compound & space group & case & method & remark & surface energy σ [J m⁻²] \\
\hline
titanium tantalum aluminum carbide TiTaAl$_2$C$_4$ & C2/m & (010) facet, slab thickness = 7.7 Å & PET-OMat-S (machine-learned potential) & - & 2.46 \\
cobalt palladium arsenide CoPdAs$_6$ & C2/m & (100) facet, slab thickness = 8.4 Å & DFT-PBEsol & - & 0.91 \\
Nb$_3$IrPt$_2$ intermetallic & P4/mmm & (101) facet, slab thickness = 8.2 Å & PET-OMat-S (machine-learned potential) & - & 2.35 \\
Ti$_3$MoPt intermetallic & Cmcm & (001) facet, slab thickness = 4.4 Å & hybrid DFT (HSE06) & doubtful: it includes the strain energy of another functional's geometry & 2.26 \\
nickel zirconium germanide Ni$_2$ZrGe$_2$ & P4/nmm & (100) facet, slab thickness = 7.6 Å & DFT (LDA) & doubtful: it includes the strain energy of another functional's geometry & 1.84 \\
Ba$_2$Sr$_2$Zn intermetallic & I4/mmm & (001) facet, slab thickness = 13.4 Å & DFT-PBEsol & - & 0.40 \\
V7Sn & I4/mmm & (100) surface, 4.3 Å film & r2SCAN+SOC & doubtful: it includes the strain energy of another functional's geometry & 2.21 \\
lanthanum copper oxide LaCuO$_3$ & P2$_1$/c & (100) facet, slab thickness = 12.8 Å & vdW-DF3-opt2 & doubtful: it includes the strain energy of another functional's geometry & 0.79 \\
HfAuIn intermetallic & Cmcm & (001) facet, slab thickness = 5.1 Å & DFT (r2SCAN) & - & 1.40 \\
Zr$_5$Fe$_4$Co intermetallic & P4/mmm & (110) facet, slab thickness = 6.6 Å & EAM (force field) & - & 2.28 \\
Y2CuGe6 & Amm2 & (010) surface, 8.0 Å film & PET-OMAD-S (machine-learned potential) & - & 0.97 \\
yttrium palladium arsenide YPdAs & P6$_3$mc & (11$\bar{2}$0) facet, slab thickness = 4.3 Å & DFT (r2SCAN) & - & 1.15 \\